tetragonal ordered Ba0.8Sr0.2O (I4/m, no. 87), point defect N_O, at (0, 0, 0.5) on the 2b Wyckoff position; r²SCAN with HSE06 band edges; PL FWHM (300 K, hole capture, initial charge -1): 0.51 eV
monoclinic K3PaSn2S6 (C2/m, no. 12), point defect Pa_Sn; r²SCAN+rVV10 with HSE06 band edges (remark: further charges may be stable); PL FWHM (300 K, hole capture, initial charge 0): 0.31 eV
Na4CdU3N8 (R-3m), Mg on Na's site, site 3a at 0 0 0; r²SCAN with HSE06 band edges (remark: further charges may be stable); PL FWHM (300 K, hole capture, initial charge 0): 0.42 eV
titanite-type CaAlTaO5, point defect N_O, Wyckoff 4e, x = 0, y = 0.07, z = 0.25; r²SCAN with HSE06 band edges (remark: further charges may be stable); 300 K emission peak width (FWHM) for capture of a CBM electron by the 0 charge state: 0.80 eV
orthorhombic AgCu2PS4 (Pmn21, no. 31), point defect H_i; r²SCAN with HSE06 band edges; PL FWHM (300 K, hole capture, initial charge 0): 0.39 eV
Mg3HgSe4 (P-43m), Li on Hg's site; r²SCAN+rVV10 with HSE06 band edges (remark: further charges may be stable); 300 K emission peak width (FWHM) for capture of a CBM electron by the 0 charge state: 0.45 eV
monoclinic Mg5ZnO6 (C2/m, no. 12), point defect V_Zn; r²SCAN with HSE06 band edges (remark: further charges may be stable); 300 K emission peak width (FWHM) for capture of a CBM electron by the -1 charge state: 0.72 eV
orthorhombic CsAgCl2, point defect F_Cl, 4c site (0, 0.72, 0.25); r²SCAN+rVV10 with HSE06 band edges; PL FWHM (300 K, hole capture, initial charge -2): 0.64 eV